Simulation summary

compound & symmetry & system & method & remark & result \\
\hline
4H-SiC & - & Mg–Ti complex (Mg_Si–Ti_Si), 4H polytype, charge -2, on the Si site with 4 C at 1.88 to 1.89 Å, atom: C with 2 Si at 1.80 to 1.81 Å, 1 Ti at 1.91 Å and 1 Mg at 2.09 Å, 1.9 Å from the defect & r2SCAN meta-GGA & - & ground-state q_Bader(C) -2.40 e; Δq_Bader(C) relative to the pristine bulk 0.33 e \\
clean α-Al₂O₃(0001) surface & - & C atom (bonded to 3 H and B; C-B 1.61 Å) of intact adsorbed BMe3, adsorbate coverage of 0.73 per nm² & PBEsol ΔSCF on r2SCAN+rVV10 geometries & its lab check passed, but had no case like this & BE(C 1s) relative to E_vac of the surface prior to adsorption (single-line experimental calibration) 289.23 eV \\
third transition structure for aqueous oxidation of the In-As bond in In(OH)₂(H₂O)-AsH₂ (InAs cluster) by H₂O₂ & - & no further explicit waters, etchant at 1 mol/L, multistep oxidation; at this point: In-O forms & B3LYP-D4/C-PCM & - & In–As_LG distance (LG: leaving group) 2.705 Å; imaginary frequency magnitude 137 cm^-1; forming In–O bond distance 2.823 Å; entering group–reaction centre–leaving group angle 75 deg \\
amorphous GaZnO_x (Ga/Zn = 1/5) & - & Zn atom (bonded to 4 O; 3.02 Å from the defect) at an O vacancy holding two H (charge +2; as one H on metal and a hydroxyl; the missing O was bonded to 4 Zn; nearest metals Zn at 1.9 Å, Zn at 2.0 Å, Zn at 2.4 Å, Zn at 2.7 Å and Zn at 3.5 Å) & LAK on r2SCAN geometries & such values missed their lab check; a learned potential made the glass & ⁶⁷Zn quadrupolar coupling constant C_Q 17.8 MHz \\
elementary step CH₃OH* + I* ⟶ CH₃O* + HI* on I-precovered Mo(110) at 5.3 I per nm² & - & simulation cell of 1.12 nm² in the surface plane & harmonic transition-state theory on rev-vdW-DF2 & this method missed its lab check on clean surfaces' barriers; the layer rearranges into a higher form than its reference, and a lower one may exist & log10(k_f/s⁻¹) at 200 °C, per site at unit coverages -0.6; log10(k_f/s⁻¹) at 300 °C, per site at unit coverages 1.7; log10(k_f/s⁻¹) at 400 °C, per site at unit coverages 3.3; log10 of the backward rate constant in site⁻¹ s⁻¹ at 300 °C and unit coverages 6.7 \\
CdTe:Li (F-43m, N_Li = 2.3×10²⁰ cm⁻³, 1.56% of Cd sites) & - & ordered neutral dopants, r2SCAN+rVV10 lattice parameters of the pristine host, spin-orbit coupling neglected & r2SCAN meta-GGA & not checked against measurements & depth of the Fermi level below the VBM 0.079 eV; ε_c − ε_F 1.313 eV \\
Ni₂Al₃ & P3̄m1 & V dissolved, rich limits from the elemental reference phases or the onset of spontaneous vacancy formation, neglecting secondary compound phases & optB86b-vdW on r2SCAN geometries & the same calculation in r2SCAN missed its lab check; this route is in doubt & equilibrium activation energy for diffusion by the Ni vacancy mechanism, relative to its most stable site (Ni-rich limit) 5.81 eV; activation energy for Al-vacancy-mediated diffusion at equilibrium under Ni-rich conditions, referenced to the most stable site 2.53 eV; activation energy for Ni-vacancy-mediated diffusion at equilibrium under Al-rich conditions, referenced to the most stable site 2.01 eV; equilibrium activation energy for diffusion by the Al vacancy mechanism, relative to its most stable site (Al-rich limit) 3.88 eV \\
amorphous As2Se3 & - & reaction Se-Se + HF → Se-F + H-Se of one molecule with one Se-Se bond, at one 2.35 Å bond picked for a low transition state, with the attacked Se bonded to 1 Se and 1 As, and the leaving Se to 1 Se and 1 As at an angle of 92° to the bond & PBE0-D3(BJ) on r2SCAN+rVV10 geometries & a learned potential made the glass; the highest of 2 saddles; the attacked bond doesn't fully break; a higher saddle may lie on the way & theoretical band gap E_g at Γ for the transition structure 2.13 eV \\
magnesium- and tungsten-codoped wurtzite GaN, with 12.5% and 4.17% of cation sites occupied, respectively & - & zero external stress, random alloy modelled by one Ga₄₀Mg₆W₂N₄₈ SQS & r2SCAN+rVV10 & - & effective coordination number of Ga 3.9; average length of bonds to Ga 1.943 Å; effective coordination number of Mg 4.0; average length of bonds to Mg 2.047 Å; effective coordination number of W 4.0; average length of bonds to W 1.874 Å \\
HfO₂-on-SiO₂ dielectric stack on the (110) surface of silicon & - & Hf atom (bonded to 5 O at 2.02 to 2.11 Å; 3.3 Å from the defect's centre; 3.5 Å into the amorphous HfO2 from the SiO2/HfO2 interface nearest the channel's lower face) at interstitial H (charge +1; 5.2 Å into the amorphous HfO2 from the SiO2/HfO2 interface nearest the channel's lower face) in a stack & HSE06 ΔSCF & atoms' shifts narrowly missed their lab check; one small model of the interface; includes a wider rearrangement of the stack; without the defect, a final state kept from drawing electrons into an empty level; a final state kept from drawing electrons into an empty level; the frozen core made Hf's shifts 21% too large in test molecules & change in the same atom's Hf 4f binding energy on introducing the defect 0.78 eV \\
reaction AlH3(N(CH3)3)* → AlH2(N(CH3)3)* + H* on Al-terminated Al3Ta(110) precovered with 3.6 N(CH3)2 per nm² & - & simulation cell of 1.4 nm² in the surface plane & rev-vdW-DF2 & this method missed its lab check on clean surfaces' barriers; an adsorbed state may be short-lived; the layer rearranges into a higher form than its reference, and a lower one may exist; only an estimate, as no saddle converged; the top lies below the separated reactants or products & reaction barrier measured from the adsorbed reactant -0.09 eV \\
one additional O atom incorporated in an amorphous W₆₄B₂₀N₁₆ matrix & - & in one cell, at the highest saddle of the easiest endless path, with nearby atoms W 1.97, W 2.02, W 2.05, W 2.36 Å away & r2SCAN meta-GGA & a learned potential made the glass; no mode is imaginary here, as the unstable one also moves the host & lowest of the three O vibrational frequencies with host atoms fixed 119 cm^-1; O local vibrational mode (LVM) frequency (middle of three, fixed host) 516 cm^-1; O vibrational frequency (frozen host, highest of three modes) 687 cm^-1 \\
PtAl₂ & Fm3̄m & fluorite structure, P = 8 GPa, (001)[110] shear, remaining stress components relaxed, shear stress and strain measured from the hydrostatically compressed reference & r2SCAN meta-GGA & - & lowest phonon frequency on a small supercell's q-grid at shear strain γ = 7% (zone-center acoustic modes omitted, negative for an unstable mode) 1.09 THz \\
CCCHCC* → CCCCC* + H* on I-precovered Al/Co-terminated CoAl(110) (3.3 I/nm²) & - & simulation cell of 0.91 nm² in the surface plane & RPBE//rev-vdW-DF2 & - & reaction barrier measured from the adsorbed reactant 2.29 eV; activation energy of the reverse reaction from the separately adsorbed products 1.51 eV; difference in gas-referenced transition-state energy between the covered and clean surfaces (covered − clean) 1.59 eV \\
GaAs & F4̄3m & Ga-site B at the 30° As-core Shockley partial, Burgers vector 1/6⟨112⟩, line along ⟨110⟩, glide plane (111), core structure: glide set, with its core atoms paired along the line, one defect per 16.0 Å of line & HSE06 on r2SCAN geometries & the same calculation in r2SCAN missed its lab check in Si & dislocation binding energy of the defect with charge 0, positive if attractive 0.33 eV \\
WN & Pm3̄m & K incorporated on the W sublattice, rich limits from the elemental reference phases or the onset of spontaneous vacancy formation, neglecting secondary compound phases & RPBE on r2SCAN geometries & not checked against measurements & solution energy of K under W-rich conditions, relative to bulk K 7.53 eV; solution energy of K under N-rich conditions, relative to bulk K 7.06 eV \\
hydroxylated (001) face of monoclinic-phase HfO₂ bearing 7.6 bridging OH groups per square nanometer & - & surface Hf atom (bonded to 6 O, and to Cl of the adsorbate; 1.1 Å below the adsorbate-free surface's top heavy atom) beside the adsorbed product of the step O-H* + AlCl3 → O-AlCl2* + HCl, adsorbate coverage of 0.95 per nm² & r2SCAN on r2SCAN+rVV10 geometries & the product may have lower forms & ground-state partial charge on Hf from Bader analysis 2.63 e; final-state partial charge on Hf from Bader analysis, including the charge of the core hole 2.76 e \\
gas-phase proton-transfer reaction TaH₂Br₃ + H₂ → TaH₃Br₂ + HBr & - & - & CCSD(T)//ωB97X-D3(BJ) & the same calculation in ωB97M-V missed its lab check on transition metals' reaction enthalpies & ΔH_rxn at 298 K 141.2 kJ mol⁻¹ \\
zircon-type HfSiO₄ & - & F–vacancy complex (F_O–V_O), charge 0, spin 1/2, about Cs symmetry, nucleus: Hf with 7 O at 2.08 to 2.27 Å, 2.98 Å from the atom with the most spin & HSE06 hybrid DFT & hardly checked against measurements for such a metal; this charge is never the stable one; the orbital term is left out, and may be large; the isotropic part lacks core polarization & ¹⁷⁷Hf isotropic hyperfine parameter a_iso 45.6 MHz; ¹⁷⁷Hf anisotropic hyperfine parameter b (A∥ = a + 2b) 2.62 MHz \\
Ge(001)-(2×1) with no spectator adsorbates around the reaction site & - & reaction CH2CH(CH3)2* → H* + CH2C(CH3)2(g) (β-hydride elimination; the group's β H atom goes to a surface Ge atom that is two bonds from its site) at the two atoms of one dimer (Ge-CH2CH(CH3)2 and Ge-H), 2.56 nm² slab cell & RPBE//r2SCAN+rVV10 & not checked against measurements & reaction energy to the separated products 0.85 eV; reaction energy to the adsorbed products, before desorption 0.84 eV; energy required to desorb the gaseous product 0.01 eV \\
monoclinic ZrO₂ & P2₁/c & Al–Ge complex (Al_Zr–Ge_Zr), lowest-energy structure taken separately for each charge & HSE06 hybrid DFT & not checked against measurements & relaxation volume at charge -3, Fermi level at the top of the valence band 5.6 Å³; charge-state -3 relaxation volume, Fermi level pinned to the conduction band edge 7.3 Å³; slope of defect formation energy vs. (001) biaxial tensile strain, charge state -3, Fermi level at VBM -86 meV/%; formation energy change per unit tensile strain under [100] uniaxial stress, q = -3, E_F at the valence band maximum -165 meV/% \\
fluorite CeO₂ & - & Ag incorporated on the Ce sublattice & G₀W₀@r2SCAN + r2SCAN relaxation energies & less sure for a partly filled d or f shell; r2SCAN misplaces the host's 4f levels; a charge may not be stable; the host's gap may be too narrow; not converged with the cell's size; not checked against measurements & trap level E_t − E_v (-/2-) 1.84 eV; trap level E_t − E_v (2-/3-) 1.83 eV \\
amorphous phase of In-Ga-Zn-O with 2:3:1 cation stoichiometry & - & O atom (neighbours Ga at 1.84 Å (which has 4 O), Ga at 1.97 Å (5 O), In at 2.09 Å (6 O)), quenched structure 8, no defects, broadening of 1 eV, energy axis shifted so the ZnO peak matches experiment & r2SCAN with a full core hole & not checked against measurements; a learned potential made the glass & O K-edge XAS peak cross-section (1st of 3 peaks) 1.31 Mb; O K-edge absorption cross section at the 2nd of 3 peaks 0.71 Mb; O K-edge XANES peak cross-section (peak 3 of 3) 0.99 Mb \\
H-terminated Si(110) (one H per surface Si atom) & - & etch step (*Si)(*SiH)2SiH → the surface without it + SiH2(g) (SiH2 leaving, with its neighbour's H), periodic slab with a lateral area of 1.25 nm² & rev-vdW-DF2//r2SCAN+rVV10 & r2SCAN+rVV10 missed its lab check on desorption; for the first to leave a perfect terrace & reaction energy to separated products 5.21 eV \\
CHOH–TiSi₂(131) adsorption system (Strukturbericht C54 substrate, Si/Ti termination, Miller indices in the a < b < c setting) & - & - & rev-vdW-DF2 & - & total net Bader charge summed over the adsorbate atoms -1.19 e; adsorbate-induced work function change, one adsorbate per 1.11 nm² -0.30 eV; highest harmonic vibrational frequency of the adsorbate 3567 cm^-1 \\
fivefold-coordinated site on GaF₃(011̄2) & - & reaction Ga* + 3 F* + 2 PEt3(g) → Ga vacancy + GaF3(PEt3)2(g) at a top Ga atom (originally bonded to 5 F), lateral cell area of 2.01 nm² & rev-vdW-DF2//r2SCAN+rVV10 & not checked against measurements & ΔE_overall per atom removed 1.25 eV \\
GaP (F-43m) with Si on 3.12% of the P sites (7.7×10²⁰ cm⁻³) & - & periodic array of neutral dopants, at the undoped r2SCAN lattice, no spin-orbit coupling & r2SCAN meta-GGA & not checked against measurements & ΔE on doping of the lowest split VBM level -0.648 eV; spectral weight of the lowest VBM-derived level 9 %; change in energy with doping of the next-to-lowest level arising from valence band edge splitting 0.162 eV; spectral weight (SW) of the second lowest of the levels split from the top of the valence band 90 % \\
transition state of the gas-phase ligand exchange Pt(acac)2 + SiH(CH3)3 → PtH(acac) + Si(CH3)3(OC(CH3)(CHC(CH3)(O))) & - & singlet path, step 2 of 2; acac: acetylacetonate & ωB97X-D3(BJ) & - & imaginary frequency magnitude 92 cm^-1; Pt···Si separation in the additional bonding contact between the reactants 2.66 Å; order of the additional platinum-silicon bond between the two reacting species from Mayer analysis 0.46; overall charge on the first reactant's atoms by Hirshfeld (stockholder) partitioning 0.05 e \\
H/c-TaN(100) (cubic phase) with 15.6 H atoms nm⁻² adsorbed on the originally clean surface & - & reaction 1/2 H2(g) → H(surface), lateral cell area of 0.77 nm² & RPBE//r2SCAN+rVV10 & not checked against measurements; a rebuilt layer, which a real surface needn't reach; r2SCAN+rVV10's magnetism here may be an artefact; the slab may be too thin; the starting surface has a lower form & mean differential reaction energy over the range from zero to this coverage -0.30 eV; coverage-averaged reaction energy, 10.4 nm⁻² → this coverage -0.43 eV \\
antipolar orthorhombic (Pbca) ZrO2 with Ti on 12.5% of the cation sites & - & clamped to the polar phase's (111) plane at +2% biaxial strain, in its own lowest orientation, one quasi-random Zr28Ti4O64 cell & r2SCAN+rVV10 & - & mean Bader charge on Ti atoms 2.35 e; mean Bader charge on Zr atoms 2.69 e; mean Bader charge on O atoms -1.32 e \\
interstitial O near the interface of amorphous Al2O3 on amorphous In3GaZn2O8 & - & 2.6 Å into the amorphous In3GaZn2O8 from interface 2, bonded to 1 O + 1 Zn at charge +1, bonded to 1 Ga + 1 In + 1 Zn at charge -2, Fermi level at the VBM of amorphous In3GaZn2O8, against O2 molecules & r2SCAN meta-GGA & one site in one model; not checked against measurements & E^f (q = 0) 0.77 eV \\
gas-phase protolysis WH2Cp2 + CH3CH2OH → WH2(CH3CH2O)Cp + CpH & - & - & ωB97X-D3(BJ) & - & change in entropy from reactants to products at 298 K and 1 bar 39.1 J/(mol K); reaction zero-point energy change ΔE_ZPE -7.2 kJ mol⁻¹ \\